DFT results

DD-PBE0 on HSE06 geometries predicts that the (C(O)–P(Si)) defect complex in low quartz (SiO₂) (charge +1, spin 1, about C1 symmetry, nucleus: P with 3 O at 1.53 Å and 1 C at 1.71 Å, part of the defect, 1.71 Å from the atom with the most spin) (remark: the isotropic part lacks core polarization) has an isotropic hfcc a(³¹P) of -80.8 MHz and a ³¹P anisotropic hyperfine coupling constant b (A∥ = a + 2b) of -5.54 MHz.